DFT results

SnGe5 (space group P1) | CAM-B3LYP (remark: doubtful) | calculated largest energy gap near the Fermi level 2.127 eV | calculated energy separation between the highest filled and lowest empty states 2.127 eV
Ca5Mg4Al (space group P4/mmm) | MS0 (remark: doubtful: it includes the strain energy of another functional's geometry) | ΔHf -0.08 eV per atom
ZrNbTe4 (space group C2/m), 2D slab, 1-layer-thick film | HSEsol | D(E) averaged from about 0.2 eV below to about 0.2 eV above EF 0.424 states/eV per atom
FeIr5 (space group Cm), (010) face, 8.1 Å thin film | hybrid DFT (HSE06) | D(E) averaged from about 0.2 eV below to about 0.2 eV above EF 0.620 states/eV per atom | DOS spin polarization near EF 2.82 % | maximum local spin moment 3.672 Bohr magnetons